Computed values

HISS predicts that cobalt digermanide [Fm-3m] has a lowest optical phonon frequency at Γ (imaginary shown as negative) of 188.8 cm⁻¹.
MACE-MPA-0 (machine-learned potential) gives Au$_{3}$ZnAl$_{2}$ [P4/mmm] an elastic stiffness c44 of 31.49 GPa, a Hill-averaged Poisson ratio of 0.425, a polycrystalline longitudinal elastic wave velocity v$_{l}$ of 3.427 km s⁻¹, a transverse elastic wave velocity in the polycrystal of 1.240 km s⁻¹ and a Debye temperature from elastic wave velocities of 165.2 K.
r2SCAN predicts that HfTaB$_{4}$ [Immm] has a DOS near E$_{F}$ (about ±0.2 eV) of 0.218 states/eV per atom, a direction-averaged Drude plasma frequency of 7.275 eV and a ρ$_{0λ}$ averaged over transport directions of 8.911 10⁻¹⁶ Ω m².
HSE06 gives Ta$_{10}$VMo [C2/m] an average volume per atom of 17.5 Å^3/atom.
PBEsol+DMFT predicts that BaAg$_{2}$MoS$_{4}$ [I222] (remark: not the ground state) has a largest local d moment surviving at long times in the paramagnet of 1.628 μB and a max. d-shell μ$_{inst}$ of 2.181 μB.
HSE06 predicts that MgTa$_{2}$C [P6$_{3}$/mmc] (remark: doubtful: it includes the strain energy of another functional's geometry) has a formation energy from the elements of -0.41 eV/atom.
SevenNet-l3i5 (machine-learned potential) gives CoPtF6 [R-3] (-1.6% biaxial strain in the (10-10) plane) (remark: without LO-TO splitting) a maximum zone-center phonon frequency (no LO-TO splitting) of 566 cm⁻¹.
HSE06 gives zinc-blende indium bismuthide a DOS near E$_{F}$ (about ±0.4 eV) of 0.063 states/eV per atom.